{"formula": "bare amorphous InGaZnO4", "case": "surface Zn atom (bonded to 3 O, and to N of the adsorbate; 1.5 Å below the adsorbate-free surface's top heavy atom) beside intact adsorbed Ti(NMe2)4, coverage 0.86 per nm²", "xc": "PBEsol ΔSCF on r²SCAN+rVV10 geometries", "remark": "its lab check passed, but had no case like this; one small patch, and a learned potential made the glass; at best metastable, as a reacted form is lower", "Zn 2p3/2 CLS relative to the substrate component [eV]": -0.08}
{"formula": "hydroxylated w-ZnO(0001) with a bridging OH coverage of 5.6 nm⁻²", "case": "surface Zn atom (bonded to 4 O, and to O of the adsorbate; 1.1 Å below the adsorbate-free surface's top heavy atom) beside the adsorbed product of the step OH* + CF3COOH → O2CCF3* + H2O, coverage 0.92 per nm²", "xc": "HSE06 ΔSCF on r²SCAN+rVV10 geometries", "remark": "its lab check passed, but had no case like this; the slab has an unscreened polarization field; the slab's own field lowers the top's lines by roughly 0.2 eV against the substrate's; the product may have lower forms", "Zn 2p3/2 CLS relative to the substrate component [eV]": 0.56}